According to G₀W₀@r²SCAN, rhombohedral K2MgNb4O8 (space group R-3m) (gap: G0W0) has a computed lowest direct QP bandgap (G0W0, before subtracting the exciton binding energy) of 2.47 eV. At the G₀W₀@r²SCAN level, monoclinic sodium pentazolate (space group C2/c) (gap: G0W0) shows a computed lowest direct QP bandgap (G0W0, before subtracting the exciton binding energy) of 10.03 eV. At the G₀W₀@r²SCAN level, monoclinic KCa3Al3Ge3O14 (space group Cm) (gap: G0W0) shows a computed lowest direct QP bandgap (G0W0, before subtracting the exciton binding energy) of 6.43 eV. At the G₀W₀@r²SCAN level, NH4Na2Tl3Be2InAlF14 (space group P1) (gap: G0W0) shows a computed lowest direct QP bandgap (G0W0, before subtracting the exciton binding energy) of 7.03 eV. At the G₀W₀@r²SCAN level, tetragonal BaNbO2N (space group P4mm) (gap: G0W0) shows a computed lowest direct QP bandgap (G0W0, before subtracting the exciton binding energy) of 3.59 eV. According to G₀W₀@r²SCAN, cubic BaSbO3 (space group Fm-3m) (gap: G0W0) has a computed lowest direct QP bandgap (G0W0, before subtracting the exciton binding energy) of 3.01 eV. At the G₀W₀@r²SCAN level, orthorhombic NaSi2N3 (space group Cmc21) (gap: G0W0) shows a computed lowest direct QP bandgap (G0W0, before subtracting the exciton binding energy) of 6.69 eV. At the G₀W₀@r²SCAN level, monoclinic Ba2HgF6 (space group P21/c) (gap: G0W0) shows a computed lowest direct QP bandgap (G0W0, before subtracting the exciton binding energy) of 6.84 eV. According to G₀W₀@r²SCAN, rhombohedral NaMgScTeSe2 (space group R3m) (gap: G0W0) has a computed lowest direct QP bandgap (G0W0, before subtracting the exciton binding energy) of 2.89 eV.